Computed values

Calculations on a Ba-for-Hf substitution neighboring Cu in an interstitial position in monoclinic HfO2 (q = -1) with DFT (r2SCAN) yield a Bader charge of O (one atom 1.7 Å from the defect's centre) of -1.27 e, a Bader charge of O (one atom 1.8 Å from the defect's centre) of -1.28 e, a Bader charge of O (one atom 2.4 Å from the defect's centre) of -1.29 e, a Bader charge of O (one atom 2.7 Å from the defect's centre) of -1.35 e, a Bader charge of Hf (one atom 2.7 Å from the defect's centre) of 2.59 e and a Bader charge of O (one atom 2.8 Å from the defect's centre) of -1.35 e.